First-principles data

Within HSE06 at r2SCAN's lattice, a defect pair of H at an interstitial site and a Ge vacancy in alpha-quartz germanium oxide (charge -3, C1 symmetry, local vibrational mode: the 3rd highest of 3, mostly of atoms other than the defect's H, in a phonon gap) (remark: its lab check passed, but had no case like this) is found to have an ω_harm (72-site cell, 1 k-point) of 817 cm⁻¹.
Within PBEsol, the band of the scissor of CH2 bonded to C and N (mixed with the scissor of CH2 bonded to two C; 3 modes per cell) at the reacting site after the step O-H* + SiMe3(NC4H8) → O-SiMe2(NC4H8)* + CH4 on α-cristobalite SiO₂(101) slab bearing 4.9 single silanols (≡Si-OH) per square nanometer of surface (1.6 nm² surface cell) (remark: such values missed their lab check in r2SCAN+rVV10; the product may have lower forms) is found to have a mean harmonic wavenumber weighted by IR intensity of 1425 cm⁻¹.
A gain peak (mostly the O-H stretch of hydrogen-bonded OH bonded to two Al) in the infrared difference spectrum (after less before, reacting groups only, field normal to the surface, 20 cm-1 line width) of the step O-H* + SiH3(NSi2H6) → O-SiH3* + disilazane on hydroxylated (0001) surface of α-Al₂O₃ at a bridging OH coverage of 15.3 nm⁻² (1.4 nm² surface cell) was studied in r2SCAN+rVV10 (remark: such values missed their lab check in r2SCAN+rVV10; the product may have lower forms), where its wave number (harmonic) equals 3776 cm⁻¹.
A defect pair of substitutional F on the O site and substitutional Be on the Ga site in β-gallia (charge 0, at a 4-fold site of Ga and a 3-fold site of O, Cs symmetry, local vibrational mode: the highest of 2) was studied in RPBE at r2SCAN's lattice (remark: its lab check passed, but had no case like this), where its wave number within the harmonic approximation equals 889 cm⁻¹.
Within r2SCAN+rVV10, a loss peak (mostly the O-H stretch of OH bonded to Hf) in the infrared difference spectrum (after less before, reacting groups only, field normal to the surface, 20 cm-1 line width) of the step O-H* + MoOCl4 → O-MoOCl3* + HCl on hydroxylated monoclinic HfO2(-111), with 2.3 terminal OH and 2.3 bridging OH per nm² (1.3 nm² cell) (remark: such values missed their lab check in r2SCAN+rVV10; other bonds also changed, which the equation doesn't show; the product may have lower forms) is found to have a wave number (harmonic) of 3809 cm⁻¹.
Cd on In's site next to P on In's site in zinc-blende InP (F-43m) (charge +1, Cs symmetry, local vibrational mode: the highest of 9 found about its light atoms) was studied in PBEsol at r2SCAN's lattice (remark: further local modes may be missing), where its ω_harm (64-site cell, 1 k-point) equals 385 cm⁻¹.
B on Ga's site next to Be on Ga's site in wurtzite GaN (P63mc) (charge 0, Cs symmetry, local vibrational mode: the highest of 11, shared by the defect's Be and B) was studied in PBEsol at r2SCAN's lattice, where its wave number within the harmonic approximation equals 796 cm⁻¹.
The band of the symmetric B-H stretch of BH2 bonded to B and N (2 modes per cell) at the reacting site after the step N-H* + B2H6 → N-B2H5* + H2 on β-Si₃N₄(0001) with NH₂ and NH coverages of 6.0 and 6.0 nm⁻² (1.5 nm² surface cell) was studied in r2SCAN+rVV10 (remark: such values missed their lab check in r2SCAN+rVV10; the product may have lower forms), where its mean harmonic wavenumber weighted by IR intensity equals 2510 cm⁻¹, its anharmonic wavenumber estimated from a Morse potential equals 2410 cm⁻¹ and its ν̃_harm with H replaced by ²H equals 1813 cm⁻¹.
Within r2SCAN, a defect pair of H at an interstitial site and substitutional K on the Sn site in tetragonal stannous oxide (charge 0, C1 but nearly Cs symmetry, local vibrational mode: the highest of 3, mainly a stretch of O-H) (remark: the structure may be metastable in r2SCAN) is found to have a wave number within the harmonic approximation of 3387 cm⁻¹, a harmonic frequency with the defect's H replaced by D of 2468 cm⁻¹ and an ω_harm (¹⁶O→¹⁸O, one O at 0.98 Å from defect H) of 3375 cm⁻¹.
Within r2SCAN, a defect pair of Si on the C site and substitutional Ga on the Si site in 4H-carborundum (#186) (4H polytype, charge 0, Cs symmetry, local vibrational mode: the highest of 2, in a phonon gap) (remark: its lab check passed, but had no case like this) is found to have a wave number within the harmonic approximation of 675 cm⁻¹ and a harmonic vibrational frequency with silicon-30 substituted for the defect's silicon-28 atom of 665 cm⁻¹.
Within r2SCAN, a defect pair of H at an interstitial site and substitutional Sr on the La site in A-lanthanum(III) oxide (charge 0, C1 symmetry, local vibrational mode: the 3rd highest of 3, a bend or wag of H across its bond to O) (remark: may lie within the host's longitudinal optical band) is found to have a wave number within the harmonic approximation of 578 cm⁻¹.
A defect pair of substitutional P on the Si site and substitutional N on the O site in ZrSiO₄ (zirconium orthosilicate) (#141) (charge -2, Cs symmetry, local vibrational mode: the highest of 3, mainly a stretch of P-N) was studied in RPBE at r2SCAN's lattice (remark: its lab check passed, but had no case like this; may lie within the host's longitudinal optical band), where its wave number within the harmonic approximation equals 1139 cm⁻¹.
Ag on Zn's site next to Al on Zn's site in wurtzite ZnO (P63mc) (charge +1, C1 symmetry, local vibrational mode: the 3rd highest of 8) was studied in RPBE at r2SCAN's lattice (remark: its lab check passed, but had no case like this), where its wave number within the harmonic approximation equals 679 cm⁻¹.
Within PBEsol, the band of the C-H stretch of CH bonded to two C and Co (2 modes per cell) at the reacting site after the step aniline → NHPh* + H* (aniline dissociates at a bond to H) on Co(0001) (clean) (0.8 nm² surface cell) (remark: such values missed their lab check in r2SCAN+rVV10; the product may have lower forms) is found to have a mean harmonic wavenumber weighted by IR intensity of 3070 cm⁻¹.
Ca on Y's site next to Si on Y's site in cubic Y2O3 (Ia-3) (charge +1, C1 symmetry, local vibrational mode: the 4th highest of 4, mainly a stretch of O-Si) was studied in r2SCAN (remark: its lab check passed, but had no case like this), where its wave number within the harmonic approximation equals 740 cm⁻¹, its harmonic vibrational frequency with silicon-30 substituted for the defect's silicon-28 atom equals 736 cm⁻¹ and its ω_harm (¹⁶O→¹⁸O, one O at 1.69 Å from defect Si) equals 719 cm⁻¹.
Within rev-vdW-DF2, the band of the antisymmetric deformation of CH3 bonded to Pt (mixed with the bend of CH bonded to two C and Pt; 6 modes per cell) at the reacting site after the step Pt(MeCp)Me3 → C9H15Pt* + H* (Pt(MeCp)Me3 dissociates at a C-H bond of the ring's methyl) on Ru(0001), with a quarter layer of O in hcp hollows (2×2) (1.0 nm² cell) (remark: such values missed their lab check in r2SCAN+rVV10; the product may have lower forms) is found to have a mean harmonic wavenumber weighted by IR intensity of 1409 cm⁻¹.
Within r2SCAN, a defect pair of substitutional Y on the Hf site and substitutional B on the Si site in zircon-type hafnium orthosilicate (charge 0, Cs symmetry, local vibrational mode: the highest of 3) (remark: its lab check passed, but had no case like this) is found to have a wave number within the harmonic approximation of 1220 cm⁻¹ and a harmonic wavenumber ν̃ after ¹¹B → ¹⁰B isotope substitution of the defect boron atom of 1258 cm⁻¹.
Interstitial N in C (Fd-3m) (charge 0, C2v symmetry, local vibrational mode: the highest of 2, mainly a stretch of C-N) was studied in PBEsol at r2SCAN's lattice, where its wave number within the harmonic approximation equals 1846 cm⁻¹.
Within PBEsol, B on Ge's site next to P on Ge's site in diamond-cubic Ge (Fd-3m) (at the measured lattice, charge 0, C3v symmetry, local vibrational mode: the 3rd highest of 4, 2-fold degenerate) is found to have an ω_harm (64-site cell, 1 k-point) of 322 cm⁻¹.
Within PBEsol at r2SCAN's lattice, a defect pair of substitutional Sb on the Si site and substitutional B on the Ge site in zincblende Si₀.₅Ge₀.₅ (an ordered alloy, charge 0, C3v symmetry, local vibrational mode: the 3rd highest of 3, 2-fold degenerate, in a phonon gap) (remark: its lab check passed, but had no case like this) is found to have an ω_harm (64-site cell, 1 k-point) of 281 cm⁻¹.
The band of the symmetric Ir-Si stretch of SiH bonded to three Ir (mixed with the bend of IrH bonded to 9 Ir and Si; 2 modes per cell) at the reacting site after the step SiH2Cl* → SiH2* + Cl* (earlier: SiH2Cl2 dissociates at its bond to Cl) on Ir(111) (clean) (1.0 nm² surface cell) was studied in r2SCAN+rVV10 (remark: such values missed their lab check in r2SCAN+rVV10; one H had left the Si atom beforehand, which the equation doesn't show; the product may have lower forms), where its mean harmonic wavenumber weighted by IR intensity equals 454 cm⁻¹ and its ν̃_harm with H replaced by ²H equals 380 cm⁻¹.
The band of the wag of H bonded to Mo and Si (2 modes per cell) at the reacting site after the step SiH2Cl2 → SiH2Cl* + Cl* on bare Mo(110) (1.1 nm² cell) was studied in rev-vdW-DF2 (remark: such values missed their lab check in r2SCAN+rVV10; the product may have lower forms), where its mean harmonic wavenumber weighted by IR intensity equals 342 cm⁻¹.
Within rev-vdW-DF2, the band of the antisymmetric N-C stretch of CH3 bonded to N (mixed with the rock of CH3 bonded to N; the 3rd highest in wavenumber of 3 such; 2 modes per cell) at the reacting site after the step Hf(NMe2)4 → Hf(NMe2)3* + NMe2* on pristine AlN(10-10) (0.9 nm² surface cell) (remark: the product may have lower forms) is found to have a mean harmonic wavenumber weighted by IR intensity of 1022 cm⁻¹.
Within r2SCAN, C on O's site next to Mg on Hf's site in HfZrO4 (Pc) (polar orthorhombic phase, Hf and Zr in alternate (001) planes, charge -2, at a 3-fold site of O, C1 symmetry, local vibrational mode: the only one, mainly a stretch of O-C) (remark: its lab check passed, but had no case like this) is found to have a wave number within the harmonic approximation of 834 cm⁻¹, a harmonic frequency with ¹³C substituted for ¹²C at the defect C atom of 813 cm⁻¹ and an ω_harm (¹⁶O→¹⁸O, one O at 1.52 Å from defect C) of 823 cm⁻¹.